First-principles data

When a complex of a vacant Zr site and P substituting for Si in zircon-type ZrSiO4 (charge 0, spin 1/2, about C1 symmetry, nucleus: Si with 4 O at 1.63 Å, 3.46 Å from the atom with the most spin) is calculated with HSE06 (remark: this charge is never the stable one; the isotropic part lacks core polarization), the A_iso(²⁹Si) is 1.08 MHz and the anisotropic part b of the silicon-29 hyperfine interaction (where A∥ = a + 2b) is -0.38 MHz. When a C atom (in C2H6In; bonded to 3 H and In; one of 2 alike) of the adsorbed product of the step O-H* + InMe3 → O-InMe2* + CH4 on hydroxylated monoclinic HfO2(-111), with 2.3 terminal OH, 2.3 bridging OH and 2.3 H2O per nm² (coverage 0.76 per nm²) is calculated with HSE06 ΔSCF on r2SCAN+rVV10 geometries (remark: not checked against measurements; the product may have lower forms), the C 1s core-level shift (CLS) referenced to C with 3 H and one In as bonded neighbors in the free TMIn molecule is -0.57 eV.